Computed values

| Formula | Symmetry | System | Method | Result |
|---|---|---|---|---|
| β-trisilicon tetranitride | P6₃/m | defect pair of a substitutional P impurity at the Si site and a substitutional O impurity at the N site, defect charge 0, Cs point symmetry | PBEsol at r2SCAN's lattice | mean distance from O to 2 Si neighbours (for the defect's O) 1.645 Å |
| elemental silicon (Si) | - | defect pair of O at an interstitial site and a substitutional S dopant, defect charge 0, Cs point symmetry | DFT-r2SCAN | mean distance from O to 2 Si neighbours (for the defect's O, 64-site cell, one k-point) 1.671 Å; mean distance from S to 2 Si neighbours (for the defect's S, 64-site cell, one k-point) 2.214 Å; net spin moment 0 μB |